Task: estimate the HSE06+SOC result for holes in CdSiAsP [Cc].
Answer: 900 K Seebeck coefficient when doped to 1e+18 carriers per cubic centimeter 668 uV/K, 900 K Seebeck coefficient when doped to 1e+19 carriers per cubic centimeter 472 uV/K, 900 K Seebeck coefficient when doped to 1e+20 carriers per cubic centimeter 291 uV/K and 900 K Seebeck coefficient when doped to 1e+21 carriers per cubic centimeter 145 uV/K